Computed values

Sr3InCrO6 (space group R-3c) was studied in r2SCAN+U, where its largest sphere-integrated spin magnetic moment equals 2.43 μB, its average spin splitting within 1 eV below the valence band maximum equals 0.003 eV, its splitting between spin-up and spin-down bands averaged over the bottom 1 eV of empty states equals 0.013 eV and its energy by which the best altermagnetic configuration is favored over the best non-altermagnetic one equals 0.2 meV per magnetic atom. Within r2SCAN, CrAl4 (space group I4/m) is found to have a largest sphere-integrated spin magnetic moment of 2.77 μB. FrCoO2 (space group Cmcm) was studied in r2SCAN+U, where its largest sphere-integrated spin magnetic moment equals 1.72 μB. AlTi2O4 (space group I-4) was studied in r2SCAN+U, where its largest sphere-integrated spin magnetic moment equals 0.94 μB. Within r2SCAN, FeRu4Ir7 (space group P-1) is found to have a largest sphere-integrated spin magnetic moment of 3.15 μB. Within r2SCAN, VPd9Ag2 (space group P4/mmm) is found to have a largest sphere-integrated spin magnetic moment of 1.58 μB. BaMn3(CO3)4 (space group R32) was studied in r2SCAN+U, where its largest sphere-integrated spin magnetic moment equals 4.24 μB. Ba3La2Cr2Ti3O15 (space group Cmmm) was studied in r2SCAN+U, where its largest sphere-integrated spin magnetic moment equals 2.34 μB. Sr3Fe2MoO9 (space group P-3m1) was studied in r2SCAN+U, where its largest sphere-integrated spin magnetic moment equals 3.85 μB. Cs2Gd2Se3S (space group P3m1) was studied in r2SCAN+rVV10, where its largest sphere-integrated spin magnetic moment equals 6.99 μB. Bi2NiInO6 (space group Pc) was studied in r2SCAN+U, where its largest sphere-integrated spin magnetic moment equals 1.69 μB, its average spin splitting within 1 eV below the valence band maximum equals 0.039 eV and its splitting between spin-up and spin-down bands averaged over the bottom 1 eV of empty states equals 0.021 eV. V2WPt5 (space group Pbam) was studied in r2SCAN, where its largest sphere-integrated spin magnetic moment equals 1.45 μB and its energy by which the best altermagnetic configuration is favored over the best non-altermagnetic one equals -42 meV per magnetic atom. Within r2SCAN+U, CuPdP2O7 (space group C2) is found to have a largest sphere-integrated spin magnetic moment of 0.77 μB. CaAg(SeO3)2 (space group C2/c) was studied in r2SCAN, where its largest sphere-integrated spin magnetic moment equals 0.44 μB. MnSb2Se4 (space group C2/m) was studied in r2SCAN+rVV10, where its largest sphere-integrated spin magnetic moment equals 4.37 μB. Within r2SCAN+U, MgMn3TiO8 (space group C2/m) is found to have a largest sphere-integrated spin magnetic moment of 4.26 μB. Within r2SCAN+rVV10, ordered FeTe0.75Se0.25 (space group P1) is found to have a largest sphere-integrated spin magnetic moment of 3.03 μB. TaCoRu2 (space group P4/mmm) was studied in r2SCAN, where its largest sphere-integrated spin magnetic moment equals 1.41 μB. Within r2SCAN+rVV10, CsCeNiS3 (space group Cmcm) is found to have a largest sphere-integrated spin magnetic moment of 0.87 μB. Within r2SCAN, Sc6FeRh5 (space group Immm) is found to have a largest sphere-integrated spin magnetic moment of 1.07 μB. Within r2SCAN, InCr3Se3 (space group P6_3/m) is found to have a largest sphere-integrated spin magnetic moment of 3.26 μB. Co8IrS8 (space group Fm-3m) was studied in r2SCAN, where its largest sphere-integrated spin magnetic moment equals 0.43 μB. Within r2SCAN+U, Mg2MnNbO6 (space group P1) is found to have a largest sphere-integrated spin magnetic moment of 3.31 μB. Within r2SCAN, Sc2MnZnC (space group P4/mmm) is found to have a largest sphere-integrated spin magnetic moment of 2.91 μB. Within r2SCAN+rVV10, CuInF6 (space group C2/m) is found to have a largest sphere-integrated spin magnetic moment of 1.22 μB. Within r2SCAN+U, Cs2BaU2O7 (space group I4/mmm) is found to have a largest sphere-integrated spin magnetic moment of 0.85 μB. NaMo2O2(PO4)(P2O7) (space group P-1) was studied in r2SCAN+U, where its largest sphere-integrated spin magnetic moment equals 0.44 μB. Within r2SCAN, Nb5MnRu6 (space group Immm) is found to have a largest sphere-integrated spin magnetic moment of 3.96 μB. Within r2SCAN+U, SrNiF4 (space group P21/c) is found to have a largest sphere-integrated spin magnetic moment of 1.74 μB, an average spin splitting within 1 eV below the valence band maximum of 0.011 eV, a splitting between spin-up and spin-down bands averaged over the bottom 1 eV of empty states of 0.005 eV and an energy by which the best altermagnetic configuration is favored over the best non-altermagnetic one of 0.0 meV per magnetic atom. Within r2SCAN, Y2MgIrO6 (space group P2_1/c) is found to have a largest sphere-integrated spin magnetic moment of 0.46 μB and an energy by which the best altermagnetic configuration is favored over the best non-altermagnetic one of -3.2 meV per magnetic atom. Within r2SCAN+U, Zn2FeAl3O8 (space group R-3m) is found to have a largest sphere-integrated spin magnetic moment of 4.00 μB. Within r2SCAN+rVV10, BaYAl (space group Cmcm) is found to have a largest sphere-integrated spin magnetic moment of 0.05 μB.